| Crystal | Space group | Theory | Elastic constant C44 [GPa] | Poisson's ratio (Hill average) | Longitudinal speed of sound in a polycrystal [km/s] | Transverse speed of sound in a polycrystal [km/s] | Elastic Debye temperature [K] |
|---|---|---|---|---|---|---|---|
| KAg2PCl6 | R3 | PET-MAD-S 1.6 (machine-learned potential) | 1.73 | 0.404 | 1.919 | 0.769 | 85.44 |
| SrPtCd6 | P4/mmm | MACE-MPA-0 (machine-learned potential) | 11.64 | 0.370 | 2.595 | 1.178 | 133.4 |
| Mn2CuAl2Ga | I4/mmm | PET-OMat-S (machine-learned potential) | 84.84 | 0.288 | 5.936 | 3.239 | 453.7 |
| ordered PbS0.2Se0.6Te0.2 | R3m | PET-OMat-S (machine-learned potential) | 35.67 | 0.281 | 3.048 | 1.683 | 178.9 |